First-principles data

Within r2SCAN, double perovskite LiBa2ReO6 in Fm-3m is found to have a D$_{calc}$ of 6.98 g/cm³, a signed distance to the hull of all other phases (positive above) of -89 meV/atom and an atomisation energy per atom of 5.59 eV/atom.